Computed values

Calculations on glassy Te$_{0.49}$As$_{0.27}$Se$_{0.24}$ with r2SCAN+rVV10 (remark: a learned potential made the glass) yield a density of 5.174 g/cm3, a Young's modulus (Y) of 17.179 GPa, a mean coordination number (MCN) of 2.360, an average bond distance of 2.619 Å and a formation energy per atom of 0.070 eV/atom.
Calculations on glassy Al$_{0.57}$Sr$_{0.43}$O$_{1.28}$ with r2SCAN+rVV10 (remark: a learned potential made the glass) yield a density of 3.67 g/cm3.
Calculations on glassy Te$_{0.56}$Ge$_{0.37}$Se$_{0.07}$ with r2SCAN+rVV10 (remark: a learned potential made the glass) yield a density of 5.331 g/cm3, a Young's modulus (Y) of 24.013 GPa, a mean coordination number (MCN) of 2.753, an average bond distance of 2.649 Å and a formation energy per atom of 0.027 eV/atom.
With r2SCAN+rVV10, we obtain for amorphous Al59P23Si18 oxide (remark: a learned potential made the glass) a density of 2.73 g/cm3.
With a learned potential, we obtain for glassy S$_{0.8}$Ga$_{0.11}$As$_{0.09}$ a density of 2.507 g/cm3, a total atomic number density of 37.679 atoms/nm³ and an average CN of 2.348.
With r2SCAN+rVV10, we obtain for amorphous Y29Hf28Al25La18 oxide (remark: a learned potential made the glass) a density of 6.21 g/cm3.
With r2SCAN+rVV10, we obtain for glassy arsenic-selenium-sulfur (20 at.% As, 40 at.% Se and 40 at.% S) (remark: a learned potential made the glass) a density of 3.47 g/cm3.
With r2SCAN+rVV10, we obtain for glassy Te$_{0.66}$Ag$_{0.2}$Se$_{0.14}$ (remark: a learned potential made the glass) a density of 6.382 g/cm3, a Young's modulus (Y) of 29.160 GPa, a mean coordination number (MCN) of 3.413, an average bond distance of 2.820 Å and a formation energy per atom of 0.057 eV/atom.